{"compound": "V2Co3", "space_group": "I4/mmm", "system": "at 4 GPa", "method": "DFT-PBEsol", "volume [Å³/atom]": 11}
{"compound": "half-Heusler SnIrTa", "method": "DFT-PBEsol", "static dielectric constant": 27}
{"compound": "MoReS₄", "space_group": "Amm2, orthorhombic", "method": "rVV10", "remark": "without LO-TO splitting", "highest zone-center phonon [cm-1]": 390}
{"compound": "Pt₂Hf₃SSe₉", "space_group": "P3m1, trigonal", "system": "uniaxial strain ε = -1% along [1-100]", "method": "r²SCAN+rVV10", "energy relative to the unstrained cell [meV/atom]": 0.946, "uniaxial stress, positive in tension [GPa]": -1.266}
{"compound": "GaBa₃O₄F", "space_group": "I4/mcm, tetragonal", "method": "SevenNet-l3i5 (machine-learned potential)", "remark": "without LO-TO splitting", "highest zone-center phonon [cm-1]": 602}
{"compound": "Pd3In2Ge", "space_group": "P6/mmm", "method": "DFT-PBEsol", "volume [Å³/atom]": 19}
{"compound": "AuPd₂W₃Hf₆", "space_group": "Cmmm, orthorhombic", "method": "SOGGA", "density of states within about 0.4 eV of the Fermi level [states/eV per atom]": 0.717, "energy of mixing from Hf2WPd and Hf2WAu in the P4/mmm structure [meV/atom]": 4.084}
{"compound": "LuAcS₃", "space_group": "Cmcm, orthorhombic", "system": "in the AcLuSe₃ lattice", "method": "hybrid DFT (HSE06)", "calculated band gap [eV]": 2.1}
{"compound": "Si₂Sn", "space_group": "P4/nmm, tetragonal", "method": "DFT-PBEsol", "calculated band gap [eV]": 0.0}
{"compound": "Ga2Sc2BN5", "space_group": "Imm2", "system": "on the lattice of Ga2Al2BN5", "method": "DD-RSH-CAM", "calculated band gap [eV]": 3.8}
{"compound": "Cr₂YSiP", "space_group": "I4mm, tetragonal", "method": "DFT (LDA)", "remark": "not the ground state; doubtful: it includes the strain energy of another functional's geometry", "formation energy [eV/atom]": -0.6}
{"compound": "SnCeO₄", "space_group": "P4/mmm, tetragonal", "system": "ε_biax = -4.5% in the (001) plane, all other strains zero", "method": "hybrid DFT (HSE06)", "remark": "without LO-TO splitting", "highest zone-center phonon [cm-1]": 700}